Calculated properties

Formula & Space group & System & Functional & Unit-cell parameter a [Å] & Lattice parameter c [Å] & avg. dopant–NN distance (6 neighbors) [Å] & ΔV/V (per-atom volumes) [%] \\
\hline
NaBaGaF$_{6}$ & P312, no. 149 & Cd substitutional on Na, 1 out of 6 & HSE06 & 5.652 & 5.363 & 2.476 & 1.701 \\